Simulation summary

1. Ag2Al2Se3S (C2): WC (remark: doubtful: it includes the strain energy of another functional's geometry) excess enthalpy over a mechanical mixture of I-42d AgAlS2 and I-42d AgAlSe2 2.103 meV/atom